First-principles data

[PET-MAD-S 1.6 (machine-learned potential)] Ca3 Ir2 Si4 (space group C2/m, No. 12), neutral iridium interstitial (Ir(i)), vs. pure elements, 27 atoms/cell: E_form = 1.39 eV
[BEEF-vdW] Ta3Ru4Cu (space group Pmmm), neutral Ru vacancy (next to 2 Cu, 6 Ru and 6 Ta), 32-atom cell, from the pure elements (remark: doubtful: it includes the strain energy of another functional's geometry): E_form = 2.08 eV
[GGA-PBEsol] Cl1 H2 Lu1 O2 (space group P21/m, No. 11), neutral vacant lutetium site (Va(Lu)), vs. pure elements, 24 atoms/cell: E_form = 13.31 eV
[PET-OMat-S (machine-learned potential)] Cu1 Ir1 Rh1 Si1 (space group F-43m, No. 216), neutral vacant copper site (Va(Cu)), vs. pure elements, 32 atoms/cell: E_form = -0.07 eV
[r²SCAN] Al1 B8 Mg3 (space group P6/mmm, No. 191), neutral antisite aluminum on the magnesium sublattice (Al(Mg)) (site 1 of 2), vs. pure elements, 48 atoms/cell: E_form = 0.04 eV
[r²SCAN] Mg3 Sr4 (space group P6/mmm, No. 191), neutral vacant strontium site (Va(Sr)) (8-fold site), supercell of 42 atoms, under magnesium-rich conditions: E_form = 0.71 eV
[SevenNet-0 (machine-learned potential)] Br6 Mn1 V2 (space group C2/m, No. 12), neutral antisite manganese on the vanadium sublattice (Mn(V)), vs. pure elements, 27 atoms/cell (remark: not the ground state; doubtful: it includes the strain energy of another functional's geometry): E_form = 0.05 eV
[r²SCAN] Ir2 V1 W1 (space group P4/mmm, No. 123), neutral vacant tungsten site (Va(W)), vs. pure elements, 32 atoms/cell: E_form = 2.69 eV